Simulation summary

Crystal	Symmetry	Case	Method	Remark	Mean electronic dielectric constant ε_∞	Static refractive index n(0) averaged over directions
Sr6Te3S2Se	C2	-	PBEsol	-	5.700	2.388
ordered Cd0.5Hg0.5S	C2	biaxially strained by +1.2% in the (010) plane	r²SCAN	doubtful	7.620	2.760